| crystal | system | functional | remark | thermodynamically stable charge state for EF at the GaN valence band maximum [e] | thermodynamically stable charge state at EF = E_CBM in GaN [e] |
|---|---|---|---|---|---|
| an N vacancy near the interface of Si3N4 on GaN(1-100) | 3.5 Å into the amorphous Si3N4 from interface 2, at a site bonded to 3 Si | HSE06 | one site in one model; shallow levels aren't counted; the defect moves or rebonds away from this site | 1 | -1 |